{"compound": "Ca3N2", "space_group": "P-3m1", "system": "(11-20) surface, 7.7 Å film", "method": "HSEsol", "EA [eV]": 1.9}
{"compound": "Pt₃Fe₂(100) surface", "space_group": "Fdd2, no. 43", "system": "t_film = 9.2 Å", "method": "LDA", "remark": "doubtful: it includes the strain energy of another functional's geometry", "surface energy γ [J/m²]": 2.0}
{"compound": "ordered Cd₀.₂Hg₀.₈Se₀.₂Te₀.₈(100) surface", "space_group": "Imm2, no. 44", "system": "t_film = 9.1 Å", "method": "LDA", "EA [eV]": 4.5}
{"compound": "Pt₂Ta(010) surface", "space_group": "Immm, no. 71", "system": "t_film = 9.8 Å", "method": "PBEsol", "vacuum work function [eV]": 4.9}
{"compound": "NiPtCs₂H₆", "space_group": "P-3m1, no. 164", "method": "HSE06", "calculated E_gap [eV]": 0.4}
{"compound": "Cr₅MgSe₈", "space_group": "I-4m2, no. 119", "system": "S at the Se position (next to 4 Cr), 1/16 substitution", "method": "r2SCAN", "DOS near E_F (about ±0.4 eV) [states/eV per atom]": 0.197, "spin polarisation near the Fermi level [%]": 99.92, "total spin magnetic moment of the cell [Bohr magnetons]": 32, "maximum local spin moment [Bohr magnetons]": 3.733}
{"compound": "Cr₅V₃(110) surface", "space_group": "P4/mmm, no. 123", "system": "t_film = 4.0 Å", "method": "r2SCAN+rVV10", "DOS near E_F (about ±0.2 eV) [states/eV per atom]": 1.726}
{"compound": "K2Cu2SiC3", "space_group": "I4mm", "method": "r2SCAN", "m_e* [mₑ]": 0.45}
{"compound": "A15 Cr₃Ge", "system": "Cu at the Ge position, 1/8 substitution", "method": "LDA", "DOS near E_F (about ±0.4 eV) [states/eV per atom]": 0.732}
{"compound": "Zn₂AgCa₂P₃", "space_group": "P6₃/mmc, no. 194", "system": "Ge at the P position (4-fold site), 1/18 substitution", "method": "PBEsol", "ΔE_sub [eV]": 1.1}
{"compound": "NaIn2I3", "space_group": "Immm", "method": "HSE06", "calculated minimum vertical band gap [eV]": 2.539}
{"compound": "ZnMg₅O₆", "space_group": "Pmmm, no. 47", "system": "Cl at the O position (site 3 of 4), 1/24 substitution", "method": "r2SCAN", "calculated largest gap near E_F [eV]": 3.711, "calculated energy separation between the highest filled and lowest empty states [eV]": 0.000}
{"compound": "HfBaAs₂(11-20) surface", "space_group": "P6₃/mmc, no. 194", "system": "t_film = 4.0 Å", "method": "PET-OMat-S (machine-learned potential)", "surface energy γ [J/m²]": 0.5}
{"compound": "MgSn7O8", "space_group": "Amm2", "system": "sheet, 1 layer", "method": "LDA", "remark": "doubtful", "ionization potential [eV]": 5.1}
{"compound": "ordered Mg₀.₇₅Hg₀.₂₅S", "space_group": "Cmmm, no. 65", "method": "HSE06", "calculated largest gap near E_F [eV]": 1.129, "calculated energy separation between the highest filled and lowest empty states [eV]": 1.129}
{"compound": "GaZn₂Sc₃(110) surface", "space_group": "P4/mmm, no. 123", "system": "t_film = 9.3 Å", "method": "r2SCAN+SOC", "vacuum work function [eV]": 4.0}